Computed values

| compound | symmetry | theory | Nb–O nearest-neighbor distance [Å] | Nb–I nearest-neighbor distance [Å] |
|---|---|---|---|---|
| niobium(V) oxytriiodide | #5 | r2SCAN+rVV10 | 1.80 | 2.66 |